Simulation summary

Compound  Space group  Functional  E$_f$ [eV atom⁻¹]
Y$_6$AsP$_3$S$_2$  C2/m  r²SCAN  -2.06
CrVO$_3$  R$\bar{3}$  r²SCAN+U  -2.44